r2SCAN+rVV10 run on glassy LaAlO3, reaction Al-O + H2 → Al-H + H-O of one molecule with one Al-O bond, representative Al–O bond of 1.78 Å, attacked Al 4-coordinated by O, leaving O bonded to 2 Al and 1 La at 114° and 122° to the bond, reactant complex with the molecule alongside (remark: a learned potential made the glass) finished: partial charge of the attacked aluminum from Bader analysis = 2.48 e, Bader charge on the leaving O atom = -1.63 e, Bader charge on the attacking H atom of the molecule = -0.02 e, QTAIM charge of the transferred H atom = 0.00 e
r2SCAN+rVV10 run on amorphous Al2SiO5, reaction Al-O + H2 → Al-H + H-O of one molecule with one Al-O bond, at one 1.87 Å bond picked as typical, with the attacked Al bonded to 5 O, and the leaving O to 4 Al at angles of 84°, 123° and 138° to the bond, in the product (remark: a learned potential made the glass; other bonds change too) finished: partial charge of the attacked aluminum from Bader analysis = 2.48 e, Bader charge on the leaving O atom = -1.49 e, Bader charge on the attacking H atom of the molecule = -0.78 e, QTAIM charge of the transferred H atom = 0.62 e